First-principles data

Bi(SO3)F (#11), hole carriers / r2SCAN + spin-orbit coupling / thermopower at room temperature for a doping level of 1e+18 cm⁻³ 677 uV/K / thermopower at room temperature for a doping level of 1e+19 cm⁻³ 479 uV/K / thermopower at room temperature for a doping level of 1e+20 cm⁻³ 282 uV/K / thermopower at room temperature for a doping level of 1e+21 cm⁻³ 100 uV/K
CsAuTe (#51), conduction-band electrons / HSE06 + spin-orbit coupling / thermopower at room temperature for a doping level of 1e+18 cm⁻³ -381 uV/K / thermopower at room temperature for a doping level of 1e+19 cm⁻³ -191 uV/K / thermopower at room temperature for a doping level of 1e+20 cm⁻³ -55 uV/K
Au2TeS (#8), hole carriers / HSE06 + spin-orbit coupling / thermopower at room temperature for a doping level of 1e+18 cm⁻³ -18 uV/K / thermopower at room temperature for a doping level of 1e+19 cm⁻³ -3 uV/K / thermopower at room temperature for a doping level of 1e+20 cm⁻³ 89 uV/K / thermopower at room temperature for a doping level of 1e+21 cm⁻³ 33 uV/K
NH4LiPO3F (P21/c), holes / HSE06 + spin-orbit coupling (remark: The holes are so heavy that they may hop rather than move in bands, which the calculation assumes) / thermopower at room temperature for a doping level of 1e+18 cm⁻³ 818 uV/K / thermopower at room temperature for a doping level of 1e+19 cm⁻³ 620 uV/K / thermopower at room temperature for a doping level of 1e+20 cm⁻³ 422 uV/K / thermopower at room temperature for a doping level of 1e+21 cm⁻³ 224 uV/K
BaSnGeO5 (#15), conduction-band electrons / r2SCAN + spin-orbit coupling / thermopower at room temperature for a doping level of 1e+18 cm⁻³ -359 uV/K / thermopower at room temperature for a doping level of 1e+19 cm⁻³ -174 uV/K / thermopower at room temperature for a doping level of 1e+20 cm⁻³ -50 uV/K
MgAl2Si2 (P-3m1), holes / HSE06 + spin-orbit coupling / thermopower at room temperature for a doping level of 1e+18 cm⁻³ -18 uV/K / thermopower at room temperature for a doping level of 1e+19 cm⁻³ -17 uV/K / thermopower at room temperature for a doping level of 1e+20 cm⁻³ -12 uV/K / thermopower at room temperature for a doping level of 1e+21 cm⁻³ 22 uV/K
BaI2 (#189), hole carriers / HSE06 + spin-orbit coupling / thermopower at room temperature for a doping level of 1e+18 cm⁻³ 597 uV/K / thermopower at room temperature for a doping level of 1e+19 cm⁻³ 400 uV/K / thermopower at room temperature for a doping level of 1e+20 cm⁻³ 215 uV/K / thermopower at room temperature for a doping level of 1e+21 cm⁻³ 60 uV/K
P2TeO6F2 (P-3), electrons / r2SCAN + spin-orbit coupling (remark: The electrons are so heavy that they may hop rather than move in bands, which the calculation assumes) / thermopower at room temperature for a doping level of 1e+18 cm⁻³ -716 uV/K / thermopower at room temperature for a doping level of 1e+19 cm⁻³ -518 uV/K / thermopower at room temperature for a doping level of 1e+20 cm⁻³ -321 uV/K / thermopower at room temperature for a doping level of 1e+21 cm⁻³ -135 uV/K